Simulation summary

TmAgGe2S4 (Cm) by r2SCAN+rVV10 -> volume 20.6 Å³ per atom
ThOBr2 (P63/mmc) by r²SCAN -> static dielectric constant 12.2
rhombohedral LiTi2(PO4)3 by r2SCAN+rVV10 -> mass per unit volume 2.97 g cm⁻³, energy above the convex hull of competing phases -11 meV atom⁻¹, cohesion energy 5.93 eV per atom
B2 ScAl by r²SCAN -> degree of current spin polarization (negative when minority-spin dominated) 0.0 %, ħω_p (minimum over directions) 3.67 eV, ω_p (maximum over directions) 3.67 eV, electron mean free path–resistivity product λρ_0 19.6 10⁻¹⁶ Ω m², ρ × λ (best axis) 19.6 10⁻¹⁶ Ω m², (ρλ)_max (worst axis) 19.6 10⁻¹⁶ Ω m²
MoO3 (P31m) by r²SCAN -> hydrostatic charge constant (d_h) 16.5 pC/N, lowest principal piezoelectric d coefficient (E ∥ polar axis) -14.5 pC/N, largest shear piezoelectric strain constant 66.2 pC/N, maximum thickness-shear electromechanical coupling coefficient k² 56.9 %
Mg6AuPb2 (P-62m) by r²SCAN -> mass per unit volume 6.18 g cm⁻³, cohesion energy 2.42 eV per atom, total density of states (TDOS) at E_F 0.286 per eV per atom
β-C2H2O4 by r2SCAN+D4, at 0 K, by one route -> spontaneous polarization 0.0 μC cm⁻²
NaZnP (Pnma) by HSE06 -> ΔH_f -0.48 eV per atom
NaNbN2 (R-3m) by r2SCANh -> net spin moment 0.00 Bohr magnetons per atom
Na2Li2TiS4 (I-42m) by r2SCAN+rVV10 -> ΔH_f -1.47 eV per atom
K3H5P4O14 (C2/c) by r²SCAN -> ΔH_f -2.05 eV per atom
LiLaS2 (P3m1) by r2SCAN+rVV10 -> static dielectric constant 12.5
AuCl (I4_1/amd) by r²SCAN -> m_e* 0.26 m0
Pb3I4Br2 (R-3m) by rev-vdW-DF2 -> ferroelectric double-well depth 0.0 meV atom⁻¹, polarisation reversal barrier 0.0 meV atom⁻¹
Ba3TiAu4 (I-43m) by GGA-PBEsol -> volume 27.3 Å³ per atom
Ga6S7 (P3m1) by GGA-PBEsol -> calculated energy gap 1.45 eV
CaZn (Cmcm) by GGA-PBEsol -> smallest principal value of the phonon-limited resistivity tensor at room temperature 12.08 uOhm cm, resistivity anisotropy ρ_max/ρ_min 2.67, phonon-limited electrical resistivity at 77 K from the Ziman formula 3.60 uOhm cm, temperature coefficient of the phonon-limited resistivity at room temperature 0.35 % per K, Drude scattering time τ at room temperature 10.7 fs, DFT-PBEsol intraband plasma frequency 4.96 eV
WPO4N (Pmc2_1) by r²SCAN -> mass per unit volume 5.28 g cm⁻³, energy above the convex hull of competing phases 85 meV atom⁻¹, cohesion energy 5.77 eV per atom
GaSnBr3 (R-3) by optB86b-vdW -> mass per unit volume 4.09 g cm⁻³, energy above the convex hull of competing phases 37 meV atom⁻¹
SrAu2(SO4)4 (C2/c) by r2SCAN+rVV10 -> mass per unit volume 4.08 g cm⁻³, energy above the convex hull of competing phases 7 meV atom⁻¹, cohesion energy 4.32 eV per atom
TaSe3 (P2_1/m) by r²SCAN -> volume 22.1 Å³ per atom
CsAsO3 (Pma2) by HSE06 -> calculated energy gap 5.05 eV
ScRu2Zn (Fm-3m) by GGA-PBEsol -> ΔH_f -0.14 eV per atom
Pb2GeS4 (P2_1) by r2SCAN+rVV10 -> ΔH_f -0.58 eV per atom